Computed values

When AlNi3 (Pm-3m) is measured, the bulk modulus is 174 GPa. According to EAM (force field), AlNi3 (Cmmm) has a compression modulus of 200 GPa.